Calculations on ZrCo6SiGe5 [P-6m2, No. 187] with DFT (PBE) yield a density of states within about 0.4 eV of the Fermi energy of 0.767 states/eV per atom. With DFT (PBEsol), we obtain for NiRh2Fe [P-6m2, No. 187] (remark: doubtful) a density of states within about 0.2 eV of the Fermi energy of 1.781 states/eV per atom and an average Fermi velocity of 2.512 10⁵ m/s.